orthorhombic ordered MgCl₁.₅Br₀.₅ (Pmm2)
functional: DFT-LDA
ΔEf: -1.88 eV/atom

rhombohedral BaAgIn₂ (R3m)
functional: optB88-vdW
ΔEf: -0.34 eV/atom

hexagonal HfNbCS (P6̄m2)
functional: HSE06 hybrid DFT
remark: doubtful: it includes the strain energy of another functional's geometry
ΔEf: -1.22 eV/atom

trigonal CaInAlGe₂ (P3m1)
functional: HSE06 hybrid DFT
ΔEf: -0.33 eV/atom

monoclinic Sc₂NbPt₆Ni₃ (C2/m)
functional: HSE06 hybrid DFT
ΔEf: -0.91 eV/atom

monoclinic Sr₂Mg₃AsP₇ (Cm)
functional: DFT-LDA
remark: doubtful: it includes the strain energy of another functional's geometry
ΔEf: -0.61 eV/atom

orthorhombic Pt₃Cd (Cmmm)
functional: r2SCAN+SOC
ΔEf: -0.21 eV/atom

tetragonal ZrRu₂Sb (P4/mmm)
functional: MS2
ΔEf: -0.50 eV/atom

cubic Y₃SnSb₄ (Pm3̄m)
functional: r2SCAN+rVV10
remark: doubtful: it includes the strain energy of another functional's geometry
ΔEf: -0.99 eV/atom

cubic CdRh₂Sn (Fm3̄m)
functional: mBEEF
ΔEf: -0.37 eV/atom

WTiSi2 (P21/m)
functional: optPBE-vdW
ΔEf: -0.30 eV/atom

cubic V₃P (Pm3̄n)
functional: r2SCAN meta-GGA
ΔEf: -0.72 eV/atom

cubic ordered Sr₀.₇₅Ba₀.₂₅S (Pm3̄m)
functional: RPA@r2SCAN
ΔEf: -2.51 eV/atom

tetragonal Rb₂CdBr₄ (I4/mmm)
functional: HSE06 hybrid DFT
ΔEf: -1.56 eV/atom

tetragonal ordered In₀.₄Ga₀.₄Al₀.₂As (I4̄m2)
functional: r2SCAN+SOC
ΔEf: -0.45 eV/atom

trigonal PNS (P3₂)
functional: HSE06 hybrid DFT
remark: doubtful: it includes the strain energy of another functional's geometry
ΔEf: -0.06 eV/atom

tetragonal Nb₃Rh₂Pt (P4/mmm)
functional: DFT (PBEsol)
ΔEf: -0.51 eV/atom

tetragonal YTiSe (P4/nmm)
functional: HSE06 hybrid DFT
ΔEf: -1.21 eV/atom

Ti2Mo2Pt (I4/mmm)
functional: HSE06 hybrid DFT
remark: doubtful: it includes the strain energy of another functional's geometry
ΔEf: -0.58 eV/atom

cubic LiYPtSi (F4̄3m)
functional: DFT-LDA
ΔEf: -0.88 eV/atom

rhombohedral Y₂Sc₃In₂N₇ (R3m)
functional: DFT (PBEsol)
ΔEf: -1.32 eV/atom

tetragonal ordered Mo₂.₅W₀.₅Co (P4̄m2)
functional: SevenNet-0 (machine-learned potential)
ΔEf: -0.06 eV/atom

tetragonal CdIn₂SiAs₄ (I4̄2m)
functional: SG4
ΔEf: -0.10 eV/atom

ScPd2 (Fddd)
functional: r2SCAN meta-GGA
ΔEf: -0.87 eV/atom

tetragonal Au₃Al (P4/mmm)
functional: optPBE-vdW
ΔEf: -0.17 eV/atom

rhombohedral LiRuF₆ (R3̄)
functional: MS2
remark: doubtful: it includes the strain energy of another functional's geometry
ΔEf: -2.04 eV/atom

cubic CsK₂As (Fm3̄m)
functional: HSE06 hybrid DFT
ΔEf: -0.32 eV/atom

monoclinic LuCuSnS₃ (P2₁/m)
functional: HSE06 hybrid DFT
ΔEf: -1.16 eV/atom

monoclinic CdHg₅Se₂Te₄ (Cm)
functional: optB88-vdW
ΔEf: -0.21 eV/atom

RuZn2Ga (P63/mmc)
functional: PET-OMat-S (machine-learned potential)
ΔEf: -0.08 eV/atom

monoclinic KVBr₆ (C2/m)
functional: r2SCAN meta-GGA
ΔEf: -1.17 eV/atom

cubic BaSrPdAg (F4̄3m)
functional: PET-OMat-S (machine-learned potential)
ΔEf: -0.39 eV/atom